| crystal | system | method | remark | electron-impact ionization rate coefficient (Maxwellian electrons, kT = 2 eV) [m³/s] | electron-impact ionization rate coefficient (Maxwellian electrons, kT = 3 eV) [m³/s] | electron-impact ionization rate coefficient (Maxwellian electrons, kT = 5 eV) [m³/s] | electron-impact ionization rate coefficient (Maxwellian electrons, kT = 10 eV) [m³/s] |
|---|---|---|---|---|---|---|---|
| gaseous CH2FI | name: fluoroiodomethane | binary-encounter-Bethe (BEB) theory on G0W0 levels//ωB97X-D3(BJ) | not checked against measurements | 3.4e-16 | 2.5e-15 | 1.5e-14 | 6.8e-14 |